Computed values

lithium nickel phosphate (space group Imma) was studied in r²SCAN+U, where its shear modulus equals 89 GPa and its Young's modulus equals 226 GPa. Within r²SCAN, Hf2KCs3O6 (space group Pmc2_1) is found to have a shear modulus of 20 GPa and a Young's modulus of 53 GPa. aluminum niobate (space group I4_1md) was studied in r²SCAN, where its shear modulus equals 118 GPa and its Young's modulus equals 302 GPa. Within r²SCAN, rock-salt SnP (space group Fm-3m) is found to have a shear modulus of 50 GPa and a Young's modulus of 125 GPa.